AlAg (space group P4/mmm); EAM (force field); mixing enthalpy (reference states: Al and Ag, both in space group Fm-3m) -38.34 meV per atom